Calculated properties

With r²SCAN+U+rVV10, we obtain for monoclinic Cs$_{3}$Cu$_{2}$MnCl$_{8}$ (P2$_{1}$/m, #11) a mean Bader charge (Cs) of 0.88 e, a mean Bader charge (Cu) of 0.82 e, a mean Bader charge (Mn) of 1.47 e and a mean Bader charge (Cl) of -0.72 e.